1. FePd2Ni5 [Pbam], neutral Fe-on-Ni antisite (site 3 of 3), 32-atom cell: HISS largest spin moment on one atom 3.488 μB
2. GeZrSSe$_{3}$ [P1, triclinic]: r2SCAN+rVV10 density of states within about 0.4 eV of the Fermi level 0.150 states/eV per atom
3. WSi$_{7}$C$_{8}$ [Pm, monoclinic]: DFT (r2SCAN) density of states within about 0.4 eV of the Fermi level 0.130 states/eV per atom
4. Y$_{2}$HfN$_{3}$ [P$\bar{3}$m1, trigonal], (11$\bar{2}$0) face, 10.0 Å slab: r2SCAN+SOC (remark: doubtful: it includes the strain energy of another functional's geometry) surface energy 2.51 J/m²
5. HfZr3C2N2 [Pmm2], Ti substituting for Zr (site 3 of 3), 1 in 12: OFR2 density of states within about 0.4 eV of the Fermi level 0.244 states/eV per atom
6. VMo2TaS8 [Pmm2], Cr substituting for Mo (site 2 of 2), 1 in 4: HSE06+D3(BJ) (remark: doubtful: the cells may be in different spin or electronic states, so their differences needn't come from the stated change) density of states within about 0.4 eV of the Fermi level 0.146 states/eV per atom
7. Zr$_{4}$O [R$\bar{3}$, rhombohedral], neutral Zr self-interstitial, Zr-rich environment, 30 atoms per supercell: hybrid DFT (HSE06) (remark: doubtful: it includes the strain energy of another functional's geometry) defect formation energy 3.38 eV
8. KSO$_{4}$ [P$\bar{1}$, triclinic], F dopant on an O site (site 4 of 4), substitution level 1/16: DFT (r2SCAN) lattice constant a 5.231 Å, lattice constant b 5.339 Å, lattice constant c 7.316 Å, mean distance from the doped site to its 2 nearest neighbours 1.994 Å, change in volume per atom -0.410 %
9. Zr5ZnSb3 [P63/mcm], Cd substituting for Zn, 1 in 4: v2-sregTM density of states within about 0.4 eV of the Fermi level 0.528 states/eV per atom
10. MgCd$_{2}$SeTe$_{2}$ [Imm2, orthorhombic], In dopant on a Cd site (next to 2 Se and 2 Te), substitution level 1/10: DFT (PBEsol) substitution energy 0.87 eV
11. Ir$_{3}$Cu [P4/mmm, tetragonal], neutral Cu on the Ir site (next to 12 Ir), cell size N$_{atoms}$ = 32: DFT (r2SCAN) mean outward shift of the defect site's first shell of neighbours -0.011 Å, largest shift of a host atom 0.020 Å
12. T′-La$_{2}$CuO$_{4}$, Sb dopant on a Cu site, substitution level 1/5: optPBE-vdW (remark: doubtful: it includes the strain energy of another functional's geometry) substitution energy -0.59 eV